RbK3Na2Al2H12 (Pn-3m)
functional: r²SCAN
shear modulus: 24 GPa
Young's modulus: 56 GPa

MgSi3S2 (R-3m)
functional: r²SCAN
formation energy: -0.74 eV/atom

cadmium polonide (3 3 1) (F-43m)
functional: r²SCAN
surface energy: 0.30 J/m2

Ca3AgO4 (Pm-3m)
functional: r²SCAN
magnetic moment: 0.00 μB/atom

ScMgCBr (P63mc)
functional: HSE06
computed least direct gap: 3.22 eV

Be3Al2C3 (R3m)
functional: r²SCAN
bulk modulus: 195 GPa

Cr3Ni3Pd (Cm)
functional: r²SCAN
formation energy: 0.07 eV/atom

Ca4AuSb3 (P212121)
functional: r²SCAN
density: 5.21 g/cm³
energy above competing phases: 46 meV/atom
cohesive energy: 3.50 eV/atom

Ti4Mn3Fe (1 1 0) (Im-3m)
functional: r²SCAN
surface energy: 1.97 J/m2

C5H4O3N2S2 (P-1)
functional: diffusion Monte Carlo on cohesion (with LDA's fixed nodes)
cohesive energy by diffusion Monte Carlo: 4.80 eV per atom

ZnIn2P2Te (Pmn21)
functional: HSE06
computed least direct gap: 1.52 eV

Li4Be3O5 (Imm2)
functional: r²SCAN
density: 2.53 g/cm³
energy above competing phases: 44 meV/atom
cohesive energy: 5.10 eV/atom